Computed values

HSE12 gives AlInN$_{2}$ [P4/mmm, tetragonal] (remark: doubtful: it includes the strain energy of another functional's geometry) an alloy formation enthalpy from the Fm-3m parent compounds InN and AlN of 315.6 meV per atom.